DFT results

zinc-blende InP (space group F-43m), interstitial Si; r²SCAN+rVV10; Bader charge of the Si atom in charge state +2 0.81 e
amorphous SiO2 with 4.1 F per nm², top Si atom (originally bonded to 3 O and 1 F) carrying 1 Br (the surface has 1 F fewer), 1.45 nm² cell; r²SCAN+rVV10 (remark: one patch of a glass that a learned potential made); q_Bader(Si) 3.25 e; outward relaxation of the Si atom 0.02 angstrom; smallest bond length linking the silicon atom to the surface 1.61 angstrom; Nb(Si–surface), remaining 3